## CH2CH(ads) on Ru(10-15)
rev-vdW-DF2 results
d(C_ads–Ru_surf), shortest: 2.09 Å
d(H_ads–Ru_surf), shortest: 1.82 Å
d_max(C-H) within the adsorbate: 1.22 Å
internal C-C bond length of the adsorbate: 1.49 Å

## NCCN(ads) on Rh(211)
rev-vdW-DF2 results
d(N_ads–Rh_surf), shortest: 1.97 Å
d(C_ads–Rh_surf), shortest: 2.03 Å
d_max(N-C) within the adsorbate: 1.34 Å
internal C-C bond length of the adsorbate: 1.43 Å

## gaseous C7H21O4Si4 (SMILES C[Si]1O[Si](C)(C)O[Si](C)(C)O[Si](C)(C)O1)
ωB97M-V//ωB97X-D3(BJ) results
remark: not checked against measurements
adiabatic IE: 5.41 eV

## diamond cubic silicon (Fd-3m), substitutional Zn impurity (Zn_Si), net spin 2 μB at charge 0 and 1 μB at charge -1
r2SCAN results
remark: the spin is unsure; this method missed its lab check
E(0/−1) - E_VBM: 0.20 eV
E_CBM - E(0/−1): 0.57 eV
expt.: Si (Fd-3m): defect level above the valence band = 0.31 eV (for Zn, first acceptor state), defect level below the conduction band = 0.55 eV (for Zn, acceptor)

## neutral Rh atom interacting with a neutral Au atom in vacuum, lowest electronic state found
scalar-relativistic r2SCAN results
energy gap between the two lowest electronic configurations found at 0.4 Å: 0.92 eV
energy gap between the two lowest electronic configurations found at 0.45 Å: 0.14 eV
energy gap between the two lowest electronic configurations found at 0.5 Å: 0.73 eV
energy gap between the two lowest electronic configurations found at 0.6 Å: 0.50 eV
energy gap between the two lowest electronic configurations found at 0.7 Å: 0.16 eV
energy gap between the two lowest electronic configurations found at 0.8 Å: 0.31 eV

## solid Ir(hfac)3, molecular crystal, space group P21/c, 4 formula units per primitive cell, hypothetical packing copied from the Cr analogue
rev-vdW-DF2 results
mass per unit volume: 2.495 g/cm^3
length of the crystallographic unique axis: 13.030 Å

## amorphous Si3N4 with 4.3 NH2 and 4.3 NH per nm², HfI4 adsorbed on a full inhibitor layer of acetic acid (bound by AcOH + NH2* → C2H3O2* + NH3; 4.3 per nm²), less one molecule per cell,, 1.16 nm² cell
HSE06-D3(BJ)//r2SCAN+rVV10 results
remark: not checked against measurements; one patch of a glass that a learned potential made; the slab has a lower form
adsorption energy for molecular (undissociated) adsorption, negative if favorable: -2.25 eV

## gas-phase reaction MoF5 + SiH4 → MoHF4 + SiH3F
transition-state theory on ωB97M-V//PBE0-D3(BJ) results
remark: not checked against measurements
log10(k′/s⁻¹), with k′ the pseudo-first-order rate constant at 100 Pa co-reactant and 200 °C: -2.9
log10(k′/s⁻¹), with k′ the pseudo-first-order rate constant at 100 Pa co-reactant and 300 °C: -2.0
log10(k′/s⁻¹), with k′ the pseudo-first-order rate constant at 100 Pa co-reactant and 400 °C: -1.3

## vapor-phase InF2(OH) splitting into neutral InF2 and OH fragments
CCSD(T)//ωB97X-D3(BJ) results
remark: not checked against measurements
0 K bond dissociation energy: 3.50 eV

## rutile TiO2 supercell (8 formula units) with 1 Nd substituting for Ti and 1 F for O, lowest arrangement found, stress-free, space group P1, the ideal rutile cell's axes a ≤ b
LDA results
remark: not checked against measurements; the rutile cell is partly reconstructed; undoped rutile TiO2 comes out much too soft; includes local shifts around the defects
site-averaged Ti polar displacement δ_a: 0.031 Å
average b-axis polar displacement of titanium atoms: 0.034 Å
average Ti polar off-centering along c: 0.004 Å

## gas-phase dissociative electron attachment e⁻ + AsH2(NEtMe) → AsH(NEtMe)⁻ + H
B2GP-PLYP-D3(BJ)//ωB97X-D3(BJ) results
remark: not checked against measurements
reaction threshold energy from thermochemistry at 0 K: 1.87 eV

## bare TiN(100), surface Ti atom (bonded to 5 N, and to O of the adsorbate; 0.2 Å above the adsorbate-free surface's top heavy atom) beside intact adsorbed butanal, coverage 0.86 per nm²
RPBE ΔSCF on r2SCAN+rVV10 geometries results
remark: its lab check passed, but had no case like this
ΔE_B(Ti 2p3/2) relative to the substrate line: 0.65 eV

## an isolated pair of neutral Rb and Ir atoms, lowest electronic state found, relative to the separate atoms
scalar-relativistic ωB97M-V results
remark: not checked against measurements; lacks spin-orbit coupling, which matters here
potential energy of interaction with the atoms 1.8 Å apart: 4.092 eV
potential energy of interaction with the atoms 2 Å apart: 0.989 eV
potential energy of interaction with the atoms 2.2 Å apart: -0.467 eV
potential energy of interaction with the atoms 2.4 Å apart: -1.187 eV

## interstitial N at the Σ5 (210)[001] STGB in CaF2-type NiSi2, one solute atom per 1.30 nm²
r2SCAN results
remark: not checked against measurements; the cut leaves faces that lie above the crystal's plain ones
Rice-Wang strengthening energy per solute atom (positive = strengthening, negative = embrittling), solute left at its as-cleaved site: 0.23 eV
ΔW_sep (solute at its as-cleaved surface site): 0.03 J m-2
interstitial-solute surface segregation energy, bulk NiSi2 reference, as-cleaved solute position (negative for favorable segregation): -2.46 eV

## gaseous IrBr3, name: iridium tribromide
ωB97X-D3(BJ) results
center-to-ligand Ir-Br separation: 2.313 Å
Br-Ir-Br bond angle (min.): 104 degrees
widest Br–Ir–Br angle: 153 degrees

## gas-phase reaction MoCl4(NH2) → MoCl4 + NH2
a collision-limit estimate on r2SCAN-D4//PBE0-D3(BJ) results
remark: not checked against measurements
upper limit of log10 k∞ (k∞ in s⁻¹) at 200 °C: -5.9
upper limit of log10 k∞ (k∞ in s⁻¹) at 300 °C: -1.7
upper limit of log10 k∞ (k∞ in s⁻¹) at 400 °C: 1.2

## OH⁺ + LaI2 + 2e⁻ fragmentation channel of gas-phase LaI2(OH) under electron impact
CCSD(T)//ωB97X-D3(BJ) results
remark: not checked against measurements
reaction threshold energy from thermochemistry at 0 K: 18.53 eV

## the gas-phase reaction Si(OMe)4 + H2S → Si(OMe)3(SH) + MeOH
ωB97M(2)//PBE0-D3(BJ) results
remark: not checked against measurements
reaction enthalpy at 298 K: 56.5 kJ/mol

## gaseous GeCl3(NMe2)⁺, doublet, cation of: trichloro(dimethylamino)germane
ωB97X-D3(BJ) results
vibrational zero-point energy: 2.334 eV

## neutral Kr atom interacting with a neutral Os atom in vacuum, lowest electronic state found, relative to the separate atoms
scalar-relativistic ωB97M-V results
remark: not checked against measurements; lacks spin-orbit coupling, which matters here
potential energy of interaction with the atoms 1.8 Å apart: 7.721 eV
potential energy of interaction with the atoms 2 Å apart: 3.438 eV
potential energy of interaction with the atoms 2.2 Å apart: 1.818 eV
potential energy of interaction with the atoms 2.4 Å apart: 1.081 eV
potential energy of interaction with the atoms 2.6 Å apart: 0.619 eV
potential energy of interaction with the atoms 2.8 Å apart: 0.363 eV

## a single N adatom on Ag(111)
RPBE results
remark: not checked against measurements
adatom binding energy relative to the free atom (negative = bound): -1.720 eV

## gas-phase dissociative electron attachment e⁻ + SiI(OMe)2 → Si(OMe)2 + I⁻
PBE0-D3(BJ)//ωB97X-D3(BJ) results
remark: not checked against measurements
reaction threshold energy from thermochemistry at 0 K: -1.43 eV

## amorphous SiO2 with 4.1 OH per nm², tetrakis(dimethylamido)zirconium adsorbed on a full inhibitor layer of bis(dimethylamino)dimethylsilane (bound by SiMe2(NMe2)2 + H* → SiC4H12N* + C2H7N; 2.1 per nm²), 1.45 nm² cell
r2SCAN+rVV10 results
remark: not checked against measurements; one patch of a glass that a learned potential made; the slab has a lower form
adsorption energy for molecular (undissociated) adsorption, negative if favorable: -0.73 eV

## Si2N2O (Cmc21), Cu on Si's site, charge -1, spin 1, about C1 symmetry, nucleus: Si with 1 O at 1.59 Å and 3 N at 1.74 Å, 3.06 Å from the atom with the most spin
DD-PBE0 on HSE06 geometries results
local spin population from Voronoi analysis: 0.005 electrons